Computed values

With r2SCAN, we obtain for Be₂CdSSe₂ in Cmc2₁ a hole eff. mass (directional harmonic avg.) of 0.491 m0.